First-principles data

Crystal & Case & Theory & Remark & Conduction band minimum below the vacuum level [eV] \\
\hline
ordered Mg$_{0.5}$Zn$_{0.5}$Cl$_2$ & two-dimensional structure & PBE+D3 & - & 3.05 \\
MoO2 & sheet, +4% biaxial strain in its plane & RPBE & - & 6.15 \\
MoTe$_2$ & two-dimensional structure, uniaxially strained in-plane by -0.8%, normal to a shortest lattice vector & PBEsol & - & 3.70 \\
ordered GeS$_{0.5}$Se$_{0.5}$ & two-dimensional structure & LDA & - & 3.51 \\
WO$_2$ & two-dimensional structure & HSE03 & - & 5.01 \\
PbMgO$_2$ & two-dimensional structure & PBE & doubtful & 2.09 \\
SiV$_2$MoO$_{10}$ & two-dimensional structure, uniaxially strained in-plane by +1.5%, normal to a shortest lattice vector & PBEsol & - & 6.33 \\
SnZrSe$_4$ & two-dimensional structure & HSE06 & - & 6.24 \\
GaTe & two-dimensional structure, lattice fixed to that of GaSe & r2SCAN & - & 3.47 \\
ordered Sn$_{0.5}$Ge$_{0.5}$S$_{0.5}$Se$_{0.5}$ & two-dimensional structure, isotropic in-plane strain of +2% & HSEsol & doubtful & 3.68 \\
ScSbS$_3$ & two-dimensional structure & HSE06 & doubtful & 3.86 \\
Sb6SSe4Te4 & sheet & LDA & doubtful & 4.99 \\
CdBr$_2$ & two-dimensional structure & PBE & - & 4.05 \\
HfSn2S5Se & sheet, +2.4% biaxial strain in its plane & PBEsol & - & 5.69 \\
ordered Hf$_{0.5}$Zr$_{0.5}$Se$_2$ & two-dimensional structure, uniaxial ε = +1.5% along the shortest lattice translation & PBE & - & 5.15 \\
SnBiInTe4 & sheet & HSE06@PBE & doubtful & 4.43 \\
BiSbS$_3$ & two-dimensional structure, lattice fixed to that of BiSbSe$_3$ & LAK & doubtful & 5.46 \\
ordered GaSe$_{0.5}$S$_{0.5}$ & two-dimensional structure & HSE06@PBE & doubtful & 3.50 \\
SnSb$_2$S$_2$Te$_2$ & two-dimensional structure, isotropic in-plane strain of +4% & PBE & doubtful & 5.06 \\
Bi$_2$SrTe$_4$ & two-dimensional structure & r2SCAN & - & 4.27 \\
SnSe & two-dimensional structure, isotropic in-plane strain of +0.75% & PW91 & - & 3.71 \\
ordered In$_{0.5}$Ga$_{0.5}$Te & two-dimensional structure & HSE03 & doubtful & 3.67 \\
WTe$_2$ & two-dimensional structure, isotropic in-plane strain of +0.8% & LAK & - & 3.73 \\
InS & two-dimensional structure & LDA & - & 5.03 \\